DFT results

PBEsol predicts that Ta2Ti2CN3 (space group P3m1) has a N(E) within ~0.2 eV of E_F of 0.636 states/eV per atom, a spin polarization near the Fermi level of 11.77 %, an arithmetic mean of the Voigt and Reuss shear moduli of 166.1 GPa, an E_VRH of 419.7 GPa, an elastic tensor component C11 of 560.4 GPa and an elastic tensor component C12 of 176.6 GPa. PBEsol predicts that AlHg2CuSeS3 (space group Cm) has an arithmetic mean of the Voigt and Reuss shear moduli of 21.70 GPa, an E_VRH of 58.92 GPa, a maximum phonon frequency at Γ (simulation cell) of 402.9 cm⁻¹, a mixing energy relative to CuHg2AlS4 and CuHg2AlSe4 in the I-42m structure of 2.834 meV atom⁻¹, a ν_VRH of 0.358 and a longitudinal acoustic velocity (polycrystalline average) of 3.965 km s⁻¹. LDA gives the scandium iridium cobalt oxide ScIrCoO6 (space group P312) (on the lattice of LaIrCoO6) a N(E) within ~0.2 eV of E_F of 0.890 states/eV per atom, a spin polarization near the Fermi level of 4.28 % and a max. atomic spin moment m_s of 0.687 Bohr magnetons. PET-OMat-S (machine-learned potential) predicts that ScNb2Zn6 (space group P6/mmm) has a lowest ω_opt(Γ) (< 0 if imaginary) of 91.94 cm⁻¹. PBEsol predicts that intermetallic IrIn2 (space group P-62m) (remark: without LO-TO splitting) has an ω_max(Γ) of 192 cm⁻¹. PET-OMAD-S (machine-learned potential) predicts that intermetallic Sr3In (space group P4/mmm) has a lowest ω_opt(Γ) (< 0 if imaginary) of 54.17 cm⁻¹. LDA predicts that the lithium strontium arsenide LiSrAs (space group P6_3/mmc) has a m_h* (harmonic average over directions) of 0.186 mₑ. SOGGA predicts that Ge2MnSe4 (space group R-3m) (at 1 GPa) has a N(E) within ~0.2 eV of E_F of 0.435 states/eV per atom, a spin polarization near the Fermi level of 40.95 % and a max. atomic spin moment m_s of 3.463 Bohr magnetons. r2SCAN+D4 gives AgSeO3 (space group P2_1/m) (+1.5% biaxial strain in the (001) plane) a strain energy E_s of 2.400 meV atom⁻¹ and a mean in-plane stress σ_∥ (positive = tensile) of 2.043 GPa. r2SCAN gives intermetallic Sc3In (space group P6_3/mmc) (on the lattice of Ti3In) a N(E) within ~0.2 eV of E_F of 1.552 states/eV per atom. EV93 gives Sr2Au2SSeF2 (space group P4mm) a calculated bandgap energy of 0.79 eV. HSE06 predicts that intermetallic HfIrCu (space group Cmcm) has a N(E) within ~0.2 eV of E_F of 0.465 states/eV per atom, an arithmetic mean of the Voigt and Reuss shear moduli of 63.02 GPa, an E_VRH of 170.1 GPa, a ν_VRH of 0.350, a longitudinal acoustic velocity (polycrystalline average) of 4.284 km s⁻¹ and a S-wave velocity of the polycrystalline material of 2.060 km s⁻¹.